formula & space group & case & method & remark & result \\
\hline
iridium & - & diffusion of iridium-site gold via iridium vacancies, path: the lowest for long-range travel & PBEsol & - & migration barrier 2.87 eV \\
nickel monoaluminide & Pm$\bar{3}$m, No. 221 & vacancy-mediated migration of cobalt, substitutional on the Al site, paired with V_Al & PBEsol on r2SCAN geometries & not checked against measurements; an upper bound; activation energies built on it missed their lab check & migration barrier (in all three dimensions) 1.97 eV; top of the highest hop in which the guest moves (above the lowest guest-vacancy pair) 1.10 eV \\
diffusion of the Al vacancy along the (10-14) twin boundary in corundum Al2O3 & - & charge -3 & r²SCAN & not checked against measurements; no finite-size charge correction; the two grains differ in potential & migration barrier (along [-12-10]) 1.73 eV; migration barrier (along [-2021]) 2.13 eV; migration barrier in the easiest direction minus the bulk's -0.47 eV \\
the Si vacancy on Nb/Si-terminated C40 NbSi2(11-20) & - & ideal cut, lowest-energy termination & PBEsol & the same calculation in r2SCAN missed its lab check on pure metals' adatoms; its lowest form is Si vacancy plus Si on Nb's site plus Nb on Si's site; a lower path may exist; this ideal face wouldn't be stable in equilibrium & migration barrier (across [001]) 1.38 eV; activation energy of diffusion, formation plus migration (across [001], stoichiometric crystal at 300 °C) 2.77 eV; migration barrier counted from the lowest metastable state on its path (across [001]) 1.24 eV \\
diamond cubic Si & Fd-3m & B migration by the vacancy mechanism, path: the lowest for long-range travel, on Si's site, paired with a vacancy of Si, charge -1 & r²SCAN & - & migration barrier 2.23 eV \\
beta-gallium(III) oxide & - & nitrogen diffusing interstitially, path: the lowest for long-range travel along one line, charge +3 & r²SCAN & not checked against measurements & migration barrier 0.62 eV \\
MnP-type NiSi & Pnma & Pt migration by the vacancy mechanism, path: the lowest for long-range travel along one line, on Ni's site, paired with a vacancy of Ni & RPBE & not checked against measurements & migration barrier 2.33 eV \\
Ni & Fm-3m & Pt migration by the vacancy mechanism, path: the lowest for long-range travel, on Ni's site, paired with a vacancy of Ni & RPBE & - & migration barrier 1.30 eV \\
cobalt disilicide & Fm$\bar{3}$m, No. 225 & vacancy-mediated migration of silver, substitutional on the Co site, paired with V_Co & RPBE on r2SCAN geometries & not checked against measurements; an upper bound; activation energies built on it missed their lab check & migration barrier (in all three dimensions) 2.00 eV; top of the highest hop in which the guest moves (above the lowest guest-vacancy pair) 1.48 eV \\
germanium & - & phosphorus diffusing interstitially, path: the lowest for long-range travel, charge +1 & HSE06 & - & migration barrier 0.39 eV \\
nickel disilicide & Fm$\bar{3}$m, No. 225 & silicon vacancy & RPBE & the same calculation in r2SCAN missed its lab check on diffusion in compounds & migration barrier 1.23 eV \\
pentatitanium trisilicide & P6$_{3}$/mcm, No. 193 & vacancy-mediated migration of silver, substitutional on the Ti site, paired with V_Ti & PBEsol on r2SCAN geometries & not checked against measurements; activation energies built on it missed their lab check & migration barrier (along [001]) 2.76 eV; upper bound on the migration barrier (in all three dimensions) 3.15 eV; top of the highest hop in which the guest moves (above the lowest guest-vacancy pair) 1.47 eV \\